Computed values

Compound  Space group  Case  Method  Result
HfO$_{6}$Pb$_{2}$Ti  Imm2, #44  under 12 GPa  HISS+SOC  minimum optical phonon frequency ω$_{min}$ at the Γ point (imaginary modes negative) 57.36 1/cm
AsLa$_{4}$  Pm-3m, #221  -  GGA-PBEsol  calculated E$_{g}$ 0.00 eV
VRuAs  F-43m  -  M08-HX  calculated E$_{g}$ 3.39 eV
B$_{4}$VW  Immm, #71  -  GGA-PBEsol  E$_{form}$ -0.48 eV/atom